- Si2CGe [Cm], neutral Ge vacancy (site 2 of 3), 36-atom cell: PBE+D3(BJ) density of electronic states g(E) within roughly 0.4 eV on either side of the Fermi level 0.167 states/eV per atom
- tetragonal Y2Tl5In [I4/mmm, No. 139], neutral thallium monovacancy (next to 2 In, 6 Tl and 4 Y), 32-atom host supercell: DFT-PBE density of electronic states g(E) within roughly 0.4 eV on either side of the Fermi level 0.540 states/eV per atom
- trigonal NbW2Mo2C5 [P3m1, No. 156]: DFT-PBEsol density of electronic states g(E) within roughly 0.4 eV on either side of the Fermi level 0.312 states/eV per atom
- EuGe2-type CaSi2, neutral silicon monovacancy, 27-atom host supercell: AM05 density of electronic states g(E) within roughly 0.4 eV on either side of the Fermi level 0.318 states/eV per atom
- monoclinic InNbSe2Te2 [P2/m, No. 10], iodine substitutional on tellurium, 25% I doping: DFT (LDA) density of electronic states g(E) within roughly 0.4 eV on either side of the Fermi level 0.462 states/eV per atom
- B2 AlRu [Pm-3m], Sc substituting for Al, 3.7% Sc: DFT-PBEsol density of electronic states g(E) within roughly 0.4 eV on either side of the Fermi level 0.718 states/eV per atom
- trigonal Rh3Si2 [P-3m1, No. 164], iron substitutional on rhodium (12-fold site), site fraction 1/18: DFT-PBEsol density of electronic states g(E) within roughly 0.4 eV on either side of the Fermi level 0.283 states/eV per atom, DOS spin polarization near EF -16.58 %, total spin magnetic moment of the cell 1.239 μB, largest local spin magnetic moment μ_spin 1.214 μB
- NbMoS3Se [P3m1], Bi substituting for Se, 1 in 4: PBE+D3(BJ) density of electronic states g(E) within roughly 0.4 eV on either side of the Fermi level 0.283 states/eV per atom
- monoclinic Ti4MoAl3 [Cm, No. 8], niobium substitutional on titanium (next to 6 Al and 8 Ti), ε_biaxial = -3%, strain plane (100) in the ordered-cell basis, Nb doping level 25%: RPBE density of electronic states g(E) within roughly 0.4 eV on either side of the Fermi level 0.852 states/eV per atom
- rhombohedral ordered Sn0.5Si1.5GeC [R3m, No. 160], bismuth substitutional on tin, site fraction 1/4: DFT-PBEsol density of electronic states g(E) within roughly 0.4 eV on either side of the Fermi level 0.193 states/eV per atom
- RuTe2 [Pa-3]: DFT-PBEsol density of electronic states g(E) within roughly 0.4 eV on either side of the Fermi level 0.613 states/eV per atom
- trigonal Ga3AsSb2 [P3m1, No. 156], selenium substitutional on antimony (site 2 of 2), site fraction 1/8: WC density of electronic states g(E) within roughly 0.4 eV on either side of the Fermi level 0.117 states/eV per atom
- TiSi [Cmmm], Nb substituting for Ti, 25% Nb: DFT-PBE density of electronic states g(E) within roughly 0.4 eV on either side of the Fermi level 0.614 states/eV per atom
- HfTi3Si8 [Amm2]: vdW-DF-C09 density of electronic states g(E) within roughly 0.4 eV on either side of the Fermi level 0.287 states/eV per atom
- rhombohedral PdCu3 [R-3m, No. 166], zinc substitutional on palladium, 11.1% Zn-doped, under -1% (111) epitaxial strain: vdW-DF2 density of electronic states g(E) within roughly 0.4 eV on either side of the Fermi level 0.282 states/eV per atom
- monoclinic HfW3O8 [C2/m, No. 12]: optB88-vdW density of electronic states g(E) within roughly 0.4 eV on either side of the Fermi level 0.446 states/eV per atom
- tetragonal HfNi4P2 [P4_2/mnm, No. 136]: DFT-PBEsol density of electronic states g(E) within roughly 0.4 eV on either side of the Fermi level 0.666 states/eV per atom
- rhombohedral CdSnS3 [R32, No. 155], hafnium substitutional on tin, site fraction 1/6: DFT-PBE (remark: doubtful) density of electronic states g(E) within roughly 0.4 eV on either side of the Fermi level 0.025 states/eV per atom
- orthorhombic Ti4CN [Cmmm, No. 65], neutral nitrogen monovacancy, 24-atom host supercell: DFT-PBE density of electronic states g(E) within roughly 0.4 eV on either side of the Fermi level 0.684 states/eV per atom
- orthorhombic Li2Ga [Cmcm, No. 63], germanium substitutional on gallium, site fraction 1/12: DFT-PBEsol density of electronic states g(E) within roughly 0.4 eV on either side of the Fermi level 0.221 states/eV per atom
- rhombohedral ordered In0.5Ga0.5As0.5Sb0.5 [R3m, No. 160]: r2SCAN+D4 density of electronic states g(E) within roughly 0.4 eV on either side of the Fermi level 0.094 states/eV per atom
- LiPd2Sb [Fm-3m]: DFT-PBEsol density of electronic states g(E) within roughly 0.4 eV on either side of the Fermi level 0.442 states/eV per atom
- trigonal ordered Ge0.5SiSn0.5C [P3m1, No. 156], neutral silicon monovacancy (next to 4 Ge), 36-atom host supercell: DFT (LDA) density of electronic states g(E) within roughly 0.4 eV on either side of the Fermi level 0.110 states/eV per atom
- hexagonal NbWTe4 [P-6m2, No. 187], neutral niobium monovacancy, 24-atom host supercell: rev-vdW-DF2 density of electronic states g(E) within roughly 0.4 eV on either side of the Fermi level 0.346 states/eV per atom